[r²SCAN+U+rVV10] UTiCl6 (space group C2/m): exfoliation energy = 13.1 meV/Å², exfoliation energy = 64 meV/atom, layer ionisation energy = 5.69 eV, layer electron affinity = 5.21 eV